Computed values

[r2SCAN+rVV10] otherwise clean Si(001)-2×1, with one Ge atom in the nearest like top site that isn't bonded to the site, reaction SiH2Cl* → SiHCl* + H* (decomposition of an adsorbed fragment; the group's H moves to a surface Si atom that is three or more bonds from its site, and its Si atom bonds to a surface Ge atom that is two bonds from its site) at the two atoms of one dimer (Si-SiH2Cl and Si-Cl), 2.36 nm² cell (remark: a bare dimer is flat rather than buckled in some state): zero-point correction to the reaction energy = 0.00 eV
[r2SCAN+rVV10] amorphous Al2O3 surface with 7.2 OH nm⁻², etch step *Al + *OH + HBr(g) → *Al-Br + H2O(g) (HBr turning OH into H2O), 1.11 nm² supercell (remark: one patch of a glass that a learned potential made; other bonds change too; the surface is metastable, as it has a lower form): zero-point correction to the reaction energy (from the separated reactants to the separated products) = 0.07 eV
[r2SCAN+rVV10] F-terminated Si(100)-(2×1), one F per dimer atom, etch step (*Ge)2SiF2 + F(g) → (*Ge)SiF3 + *Ge• (F• breaking the Si-Ge back bond, from the Si side; once the site has reacted with 1 F2; Ge in place of three of the site's Si neighbours), 1.18 nm² supercell (remark: the path was followed in a higher electronic state): zero-point correction to the reaction energy (from the separated reactants to the product) = 0.07 eV
[r2SCAN+rVV10] fluorinated β-Ga2O3 (010) surface with an F coverage of 11.6 nm⁻², ligand transfer F* + HI → I* + HF, which hands I to a top Ga atom (originally bonded to 3 F and 2 O), 1.37 nm² supercell (remark: the ligand ends on another atom; the surface is metastable, as it has a lower form): zero-point correction to the reaction energy (from the separated reactants to the separated products) = 0.06 eV
[r2SCAN+rVV10] non-crystalline TiO2, reaction Ti-O + HF → Ti-F + H-O of one molecule with one Ti-O bond, one typical bond, r = 1.92 Å, θ(Ti–O–Ti) = 97°/155° to it, nearest neighbors of attacked Ti: 6 O, of leaving O: 3 Ti (remark: a learned potential made the glass; the molecule splits at another bond first; the attacked bond doesn't fully break): zero-point correction to the reaction energy (from the free gas and the empty glass) = 0.13 eV
[r2SCAN+rVV10] amorphous SiO2 with 4.1 Si-CH3 per nm², etch step (*O)2Si(CH3)2 + HF(g) → (*O)SiF(CH3)2 + *OH (HF breaking the Si-O back bond), at the Si that starts bonded to O at 1.64, O at 1.65, C at 1.84 and C at 1.85 Å, whose 1.65 Å bond breaks, 1.45 nm² cell (remark: may include the release of crowding strain; one patch of a glass that a learned potential made; one site of one small amorphous model): zero-point correction to the reaction energy (from the separated reactants to the product) = 0.10 eV
[r2SCAN+rVV10] Mo(110) with 5.4 Cl per nm² on its terrace, etch step *MoCl2 + *Cl → MoCl3(g) (the Mo is an adatom, and takes Cl from the terrace), 1.12 nm² cell (remark: the open-shell product is less sure): zero-point correction to the reaction energy (to the separated products) = -0.04 eV
[r2SCAN+rVV10] 4H-polytype SiC(000-1) otherwise covered by H, reaction SiCl2(g) → SiCl2* (addition to dangling bonds; the Si atom bridges the two sites) at two neighbouring top atoms (bare C and bare C), 0.98 nm² supercell: zero-point correction to the reaction energy (from the separated reactants to the product) = 0.07 eV